Calculated properties

- gas-phase dissociation SnH2(NMe2)⁻ → SnH(NMe2) + H⁻: ωB97M-V//ωB97X-D3(BJ) (remark: not checked against measurements) ΔE of dissociation at 0 K 2.61 eV
- the gas-phase dissociation AcOH⁺ → CH3CO + OH⁺, parent molecule: acetic acid: ωB97M-V//ωB97X-D3(BJ) (remark: not checked against measurements) ΔE of dissociation at 0 K 7.19 eV